First-principles data

| compound | symmetry | case | theory | remark | result |
|---|---|---|---|---|---|
| bare Al(111) | - | Ga atom (in C2H6Ga; bonded to 2 C, and to 3 Al of the surface) of the adsorbed product of the step GaMe3 → GaMe2* + Me*, coverage 0.91 per nm² | r²SCAN on r²SCAN+rVV10 geometries | the product may have lower forms | Bader effective charge of gallium in the ground state 0.46 e; QTAIM charge of Ga in the presence of the core hole, including the hole's charge 0.16 e; Bader electrons gained by the adsorbate upon core-hole creation (overestimates the charge transfer) 1.23 |
| clean GaAs(110) slab | - | surface Ga atom (bonded to 3 As, and to N of the adsorbate; 0.3 Å below the adsorbate-free surface's top heavy atom; one of 2 alike) beside intact adsorbed Ti(NMe2)4, areal coverage of 0.74 per square nanometer | r²SCAN on r²SCAN+rVV10 geometries | - | Bader effective charge of gallium in the ground state 0.86 e; QTAIM charge of Ga in the presence of the core hole, including the hole's charge 0.82 e; initial-state Ga 2p3/2 CLS range over like atoms (max − min) 0.08 eV |
| bare β-Ga2O3(010) | - | surface Ga atom (bonded to 5 O; 1.7 Å below the adsorbate-free surface's top heavy atom) beside reacted AlCl3 (split into AlCl2 (on Ga and O) and Cl (on Ga)), coverage 0.73 per nm² | r²SCAN on r²SCAN+rVV10 geometries | the surface is metastable, as it has a lower form; other products may be lower | Bader effective charge of gallium in the ground state 1.94 e; QTAIM charge of Ga in the presence of the core hole, including the hole's charge 2.32 e |
| bare GaN(10-10) | - | surface Ga atom (bonded to 3 N, and to Cl of the adsorbate; 0.1 Å above the adsorbate-free surface's top heavy atom) beside reacted Cl2 (split into Cl (on N) and Cl (on Ga)), coverage 1.01 per nm² | r²SCAN on r²SCAN+rVV10 geometries | other products may be lower | Bader effective charge of gallium in the ground state 1.63 e; QTAIM charge of Ga in the presence of the core hole, including the hole's charge 1.93 e |
| corundum (alumina) | - | Ga(Al)–Cu(i) pair, charge +1, atom: Ga with 6 O at 1.87 to 2.12 Å, part of the defect | r²SCAN | - | ground-state partial charge on gallium from Bader analysis 1.97 e |
| zirconium disilicide | Cmcm, no. 63 | single additional Ga atom, having replaced one Si by kick-out, that Si pushed off its site | r²SCAN | - | Bader charge on Ga -0.28 e; Ga site moment, m(Ga) 0 μ_B; relaxation volume 16.5 Å3; minimum Ga-Si distance 2.35 Å; minimum Ga-Zr distance 2.66 Å |
| 4H-silicon carbide | - | Ga(Si)–Ti(Si) pair, 4H polytype, charge -1, on the Si site with 4 C at 1.89 to 1.90 Å and the Si site with 4 C at 1.88 to 1.89 Å, atom: Ga with 4 C at 2.00 to 2.01 Å, part of the defect | r²SCAN | - | ground-state partial charge on gallium from Bader analysis 1.24 e |
| dinickel silicide | Pnma, no. 62 | vacancy-mediated Ga diffusion, Ni-site species + V_Ni pair, cell setting with b < a < c | r²SCAN | - | Bader charge on Ga in the most stable configuration 0.45 e; magnetic moment of Ga in the lowest-energy state 0 μ_B; ground-state relaxation volume -0.1 Å3; shortest Ga–Ni interatomic distance in the most stable configuration 2.44 Å; shortest Ga–Si interatomic distance in the most stable configuration 2.50 Å |
| N6 Ta5 | P63/mcm, no. 193 | Ga(i) center | r²SCAN | - | Bader charge on Ga 1.67 e; Ga site moment, m(Ga) 0 μ_B; relaxation volume 5.6 Å3; minimum Ga-N distance 2.09 Å |
| cubic gallium phosphide | - | O(P)–Si(Ga) pair, charge 0, atom: Ga with 1 O at 1.97 Å and 3 P at 2.33 to 2.45 Å, 2.0 Å from the defect | r²SCAN | - | ground-state partial charge on gallium from Bader analysis 1.03 e; Δq_Bader(Ga) relative to the pristine bulk 0.23 e |
| single Ga atom on free-standing ML 1H-WS2 with an in-plane S divacancy, both vacancies in the top face at adjacent sites | - | as adsorbed, bottom-side approach | r²SCAN+rVV10 | - | Bader charge of Ga 0.67 e; local magnetic moment on the Ga atom from Hirshfeld partitioning 0.00 μ_B; total spin moment M_tot 1 μ_B; minimum Ga–S distance 2.63 Å; minimum Ga–W distance 3.42 Å |